Simulation summary

compound & space group & system & theory & remark & result & lab value \\
\hline
tetragonal Nb$_{3}$Ni$_{8}$Pd & I4/mmm, no. 139 & - & r²SCAN & - & net magnetization 0.00 μB/atom & - \\
CsLa3Ir3Si10 & Cmcm & - & r²SCAN & - & mass density 6.23 g/cm^3; formation energy ΔE$_{cp}$ relative to the most competing phases 110 meV per atom; cohesive energy (E$_{coh}$) 5.43 eV/atom; density of states at the Fermi level 0.28 per eV per atom & - \\
hexagonal HfTi$_{2}$PbC$_{2}$ & P6$_{3}$/mmc, no. 194 & - & r²SCAN & - & atomic volume 14.5 Å³ per atom & - \\
orthorhombic Sr$_{2}$CaO$_{3}$ & Fddd, no. 70 & - & r2SCAN+rVV10 & - & net magnetization 0.00 μB/atom & - \\
triclinic Mn$_{4}$Fe(OH)$_{10}$F$_{9}$·2H$_{2}$O & P1, no. 1 & - & HSE06 & - & theoretical minimum direct band gap 3.01 eV & - \\
trigonal PtSn$_{4}$ & P3$_{1}$21, no. 152 & (10-12) slab & r²SCAN & - & specific surface energy 0.45 J m⁻² & - \\
Ru3Sn4Sb3 & Im-3m & - & r²SCAN & - & modulus of rigidity (G) 85 GPa; Young's modulus (Y) 208 GPa & - \\
cubic Zn$_{2}$Ti$_{3}$O$_{8}$ & P4$_{3}$32, no. 212 & ion: O, by: vacancy, directions: 1 & a search for hops corrected in HSE06 (with a learned potential, which alone relaxed some or all structures) & here with no correction for the supercell's size & activation energy for oxygen migration by the vacancy mechanism along the most favourable path, calculated with HSE06 0.84 eV & - \\
orthorhombic NaHf$_{2}$RuO$_{7}$ & Cmcm, no. 63 & - & r²SCAN & - & mass density 7.66 g/cm^3; formation energy ΔE$_{cp}$ relative to the most competing phases 90 meV per atom; cohesive energy (E$_{coh}$) 6.26 eV/atom & - \\
orthorhombic TaNiGa & Cmcm, no. 63 & - & r²SCAN & - & net magnetization 0.28 μB/atom & - \\
tetragonal MgAu$_{14}$Ga & P4/mmm, no. 123 & - & r²SCAN & - & net magnetization 0.00 μB/atom & - \\
Rb2Li2BaNiAs2S2 & Pmma & - & r2SCANh & - & theoretical minimum direct band gap 1.31 eV; bandgap calculated with spin–orbit coupling (SOC) 1.24 eV; mass density 4.05 g/cm^3; formation energy ΔE$_{cp}$ relative to the most competing phases 52 meV per atom & - \\
orthorhombic Y$_{4}$BiS$_{2}$ & Cmcm, no. 63 & neutral $\mathrm{V_{S}}$, S-rich & r2SCAN+rVV10 & - & formation enthalpy 5.04 eV & - \\
Mg6Cu16Si7 & Fm-3m & - & PBEsol & - & net magnetization 0.00 μB/atom & - \\
tetragonal Ti$_{4}$TaN$_{4}$ & I4/m, no. 87 & face: (0 0 1) & r²SCAN & - & area fraction of {001} facets in the Wulff shape 35 % & - \\
tetragonal Ti$_{3}$Fe$_{9}$Al$_{4}$ & P4/mmm, no. 123 & - & r²SCAN & - & atomic volume 12.9 Å³ per atom & - \\
monoclinic Bi$_{23}$AuAl$_{8}$O$_{48}$ & Pm, no. 6 & - & r2SCANh & - & atomic volume 15.1 Å³ per atom & - \\
tetragonal Ru$_{2}$NbGe & I4/mmm, no. 139 & - & r²SCAN & - & mass density 10.39 g/cm^3; formation energy ΔE$_{cp}$ relative to the most competing phases 40 meV per atom; cohesive energy (E$_{coh}$) 6.10 eV/atom; density of states at the Fermi level 0.41 per eV per atom & - \\
ScSbSe3 & P21/c & - & r2SCAN+rVV10 & - & theoretical band gap 1.21 eV & - \\
Hf5Ta2C6O2 & P-3m1 & - & r²SCAN & - & ΔH$_{f}$ -1.47 eV/atom & - \\
orthorhombic MgPt$_{2}$Ru$_{2}$IrO$_{12}$ & Cmmm, no. 65 & - & r²SCAN & - & ΔH$_{f}$ -1.11 eV/atom & - \\
rhombohedral Nd$_{3}$YAl$_{4}$O$_{12}$ & R-3c, no. 167 & - & HSE06 & 4f levels left out & theoretical band gap 6.11 eV & - \\
tetragonal Ti$_{5}$S$_{4}$ & I4/m, no. 87 & - & r²SCAN & - & net magnetization 0.00 μB/atom & - \\
calcite-type AlBO$_{3}$ & - & - & HSE06 & - & electronic dielectric constant 3.01; min ω$_{opt}$(Γ) 319 1/cm; wavenumber of the highest vibrational mode at the Brillouin zone center with TO–LO splitting 1472 1/cm & - \\
hexagonal BN & P6$_{3}$mc, no. 186 & - & HSE06 & - & theoretical band gap 7.06 eV & BN (hexagonal, P63/mmc): band gap = 6.4 eV (approximate) \\
BaCuSi & P213 & (201) surface & r²SCAN & - & energy of nitrogen adsorption with the regularized-restored SCAN (r²SCAN) functional -0.84 eV & - \\
RbAsSeS5 & Pmn21 & - & r2SCAN+rVV10 & - & net magnetization 0.00 μB/atom & - \\
Ra2N & P63mc & - & r2SCAN+rVV10 & - & net magnetization 0.00 μB/atom & - \\
trigonal Ti$_{6}$ON & P-31c, no. 163 & (11-22) slab & r²SCAN & - & specific surface energy 2.01 J m⁻² & - \\
triclinic K$_{2}$BaV$_{2}$(PO$_{4}$)$_{4}$ & P-1, no. 2 & - & r2SCAN+U & - & modulus of rigidity (G) 31 GPa; Young's modulus (Y) 77 GPa & - \\
monoclinic YSc$_{3}$Hf$_{5}$Ge$_{8}$Se$_{24}$ & Cm, no. 8 & - & r2SCAN+D4 & - & ΔH$_{f}$ -1.12 eV/atom & - \\
orthorhombic CaBiMgO$_{2}$(AsO$_{4}$) & Pnma, no. 62 & - & r²SCAN & - & modulus of rigidity (G) 39 GPa; Young's modulus (Y) 100 GPa & - \\